We ran transition-state theory on HSE06-D3(BJ)//r2SCAN+rVV10 on the etch step (*O)SiF3 + HF(g) + HF(g) → *OH + HF(g) + SiF4(g) (HF breaking the last Si-O back bond, with a second HF as the proton's relay; once the site has reacted with 2 HF) on amorphous SiO2 with 4.1 F per nm² (at the Si that starts bonded to F at 1.56, F at 1.57, F at 1.57 and O at 1.60 Å, whose 1.60 Å bond breaks, 1.45 nm² cell) (remark: r2SCAN+rVV10 missed its lab check on barriers; one patch of a glass that a learned potential made; one site of one small amorphous model; the surface is metastable, as it has a lower form) and found that its base-10 logarithm of the first-order rate constant in s⁻¹ for reaction of the adsorbed reactant at 25 °C is -10.7, its base-10 logarithm of the first-order rate constant in s⁻¹ for reaction of the adsorbed reactant at 250 °C is -1.6 and its base-10 logarithm of the first-order rate constant in s⁻¹ for reaction of the adsorbed reactant at 600 °C is 3.2.

We ran transition-state theory on HSE06-D3(BJ)//r2SCAN+rVV10 on the reaction N-H* + VOCl3 → N-VOCl2* + HCl (first ligand exchange) on β-Si3N4(0001) with 6.0 NH2 and 6.0 NH per nm² (1.50 nm² cell) (remark: r2SCAN+rVV10 missed its lab check on barriers; the products lie above the transition state) and found that its log₁₀ of the first-order rate constant for reaction from the adsorbed state, in s⁻¹, at 100 °C is 7.9, its log₁₀ of the first-order rate constant for reaction from the adsorbed state, in s⁻¹, at 200 °C is 8.9, its log₁₀ of the first-order rate constant for reaction from the adsorbed state, in s⁻¹, at 300 °C is 9.6 and its log₁₀ of the first-order rate constant for reaction from the adsorbed state, in s⁻¹, at 400 °C is 10.0.

We ran transition-state theory on RPBE//r2SCAN+rVV10 on the reaction AlCH3(g) + NH2* → NH(AlH(CH3))* (insertion in a surface bond) at a surface Al atom on H-terminated AlN(0001) apart from the reaction site (75% H coverage of the top-layer atoms, H bonded to a neighbouring Al, lateral cell area 1.00 nm²) (remark: not checked against measurements; a lower path may exist; the path was followed in a higher electronic state; the surface has already gained unpaired spins; the surface rearranged as it relaxed) and found that its log₁₀ of the first-order rate constant for reaction from the adsorbed state, in s⁻¹, at 1100 °C is 11.1, its log₁₀ of the first-order rate constant for reaction from the adsorbed state, in s⁻¹, at 1350 °C is 11.4 and its log₁₀ of the first-order rate constant for reaction from the adsorbed state, in s⁻¹, at 1600 °C is 11.7.

We ran transition-state theory on rev-vdW-DF2//r2SCAN+rVV10 on the reaction O-H* + GeCl4 → O-GeCl3* + HCl (first ligand exchange) on hydroxylated α-Al2O3 (0001) with a bridging OH density of 15.3 nm⁻² (simulation box cross-sectional area: 1.37 nm2) (remark: r2SCAN+rVV10 missed its lab check on barriers) and found that its log10 of the first-order rate constant in s⁻¹ for barrier crossing from the adsorbed state at 300 °C is 7.6 and its log10 of the first-order rate constant in s⁻¹ for barrier crossing from the adsorbed state at 400 °C is 8.3.

When the etch step (*Si)(*SiH)Si(OH)2 + H2O(g) + H2O(g) → (*Si)Si(OH)3 + *SiH2 + H2O(g) (H2O breaking the Si-Si chain bond, with a second H2O as the proton's relay; once the site has reacted with 1 H2O) on Si(110), with one H on each top Si atom (1.25 nm² cell) is calculated with transition-state theory on r2SCAN+rVV10 (remark: this method missed its lab check on barriers), the base-10 logarithm of the first-order rate constant in s⁻¹ for reaction of the adsorbed reactant at 25 °C is -18.2, the base-10 logarithm of the first-order rate constant in s⁻¹ for reaction of the adsorbed reactant at 250 °C is -5.7 and the base-10 logarithm of the first-order rate constant in s⁻¹ for reaction of the adsorbed reactant at 600 °C is 1.0.

We ran transition-state theory on HSE06-D3(BJ)//r2SCAN+rVV10 on the etch step *Ga + *AsH + HF(g) + HF(g) → *Ga-F + *AsH-H + HF(g) (HF splitting its H-F bond over Ga and AsH, with a second HF as the proton's relay) on GaAs(100) 2×2 reconstruction with one H per surface As dimer (periodic surface cell, 1.28 nm² in area) (remark: not checked against measurements) and found that its log10 of the first-order rate constant in s⁻¹ for reaction of the adsorbed reactant at 25 °C is -6.9, its log10 of the first-order rate constant in s⁻¹ for reaction of the adsorbed reactant at 250 °C is 1.2 and its log10 of the first-order rate constant in s⁻¹ for reaction of the adsorbed reactant at 600 °C is 5.6.

When the reaction Et* → CH2=CH2* + H* (ligand's decomposition on a metal; following C2H6 → Et* + H) on clean aluminum (111) surface (slab model with a 1.10 nm² lateral cell) is calculated with transition-state theory on RPBE//r2SCAN+rVV10, the base-10 logarithm of the barrier-crossing rate constant in s⁻¹ at 100 °C is -5.6, the base-10 logarithm of the barrier-crossing rate constant in s⁻¹ at 200 °C is -1.6, the base-10 logarithm of the barrier-crossing rate constant in s⁻¹ at 300 °C is 1.0 and the base-10 logarithm of the barrier-crossing rate constant in s⁻¹ at 400 °C is 2.8.

When the reaction S-H* + WF6 → S-WF5* + HF (first ligand exchange) on zinc-blende ZnS(110), with one H2S for each top Zn, a third of them split into SH and H (1.22 nm² cell) is calculated with transition-state theory on r2SCAN+rVV10 (remark: this method missed its lab check on barriers; the reference surface relaxed to a lower form), the log₁₀ of the first-order rate constant for reaction from the adsorbed state, in s⁻¹, at 300 °C is 5.2 and the log₁₀ of the first-order rate constant for reaction from the adsorbed state, in s⁻¹, at 400 °C is 6.3.

When the reaction Ga(CH3)2* → GaCH3* + CH3* (decomposition of an adsorbed fragment; the group's CH3 moves to a surface In atom that is three or more bonds from its site, and its Ga atom bonds to a surface N atom that is two bonds from its site) at two bonded surface atoms (In-H and N-Ga(CH3)2) on otherwise clean InN(10-10) (1.61 nm² cell) is calculated with transition-state theory on r2SCAN+rVV10 (remark: this method missed its lab check on barriers), the base-10 logarithm of the barrier-crossing rate constant in s⁻¹ at 400 °C is 9.5, the base-10 logarithm of the barrier-crossing rate constant in s⁻¹ at 550 °C is 10.0 and the base-10 logarithm of the barrier-crossing rate constant in s⁻¹ at 700 °C is 10.4.

We ran transition-state theory on r2SCAN+rVV10 on the reaction In(CH3)3(g) → In(CH3)2* + CH3* (dissociative adsorption; In(CH3)2 goes to the Ge rest atom and CH3 to the Ge adatom) at an adatom and the nearest rest atom (bare Ge and bare Ge) on clean Ge(111)-(2×2) with adatoms (slab model with a 1.66 nm² lateral cell) (remark: this method missed its lab check on barriers) and found that its log₁₀ of the first-order rate constant for reaction from the adsorbed state, in s⁻¹, at 300 °C is 11.2, its log₁₀ of the first-order rate constant for reaction from the adsorbed state, in s⁻¹, at 400 °C is 11.4 and its log₁₀ of the first-order rate constant for reaction from the adsorbed state, in s⁻¹, at 500 °C is 11.5.

We ran transition-state theory on r2SCAN+rVV10 on the etch step (*Si)2GeCl2 → the surface without it + GeCl2(g) (GeCl2 leaving; once the site has reacted with 1 HCl) on Cl-terminated Si0.5Ge0.5(100)-(2×1) with one Cl per dimer atom (at the Ge that starts bonded to Cl at 2.17, Cl at 2.19, Si at 2.41 and Si at 2.43 Å, whose 2.43 Å bond breaks, whose 2.41 Å bond breaks, 1.22 nm² cell) (remark: this method missed its lab check on barriers; includes the strain of a crowded layer; one random arrangement of the alloy; the products lie above the transition state) and found that its log₁₀[k(25 °C)/s⁻¹] for the barrier-crossing step is -13.5, its log₁₀[k(250 °C)/s⁻¹] for the barrier-crossing step is -1.8 and its log₁₀[k(600 °C)/s⁻¹] for the barrier-crossing step is 4.4.

We ran transition-state theory on r2SCAN+rVV10 on the reaction MeOH → OMe* + H* (dissociative adsorption) on bare monoclinic-phase HfO2(-111) (simulation box cross-sectional area: 1.31 nm2) (remark: this method missed its lab check on barriers) and found that its log10 of the first-order rate constant in s⁻¹ for barrier crossing from the adsorbed state at 100 °C is 10.6, its log10 of the first-order rate constant in s⁻¹ for barrier crossing from the adsorbed state at 200 °C is 11.0, its log10 of the first-order rate constant in s⁻¹ for barrier crossing from the adsorbed state at 300 °C is 11.3 and its log10 of the first-order rate constant in s⁻¹ for barrier crossing from the adsorbed state at 400 °C is 11.5.